Simulation summary

Q: What does DFT-r2SCAN give for orthorhombic Ti4ZnPt in Cmmm?
A: The density of states within about 0.4 eV of the Fermi energy is 0.772 states/eV per atom, the highest Γ-point phonon frequency of the simulation cell is 316.8 cm^-1 and the energy relative to the composition-weighted average of Ti2Pt and Ti2Zn in their I4/mmm forms is 3.226 meV/atom.